Simulation summary

Task: estimate the HSE result for NaMn(SO4)2 (space group P-1).
Answer: computed smallest direct gap 2.96 eV

Task: estimate the HSE result for Ca2CeH8 (space group Immm).
Answer: computed smallest direct gap 2.11 eV, computed band gap with SOC 2.03 eV and computed lowest direct bandgap including spin-orbit interaction 2.03 eV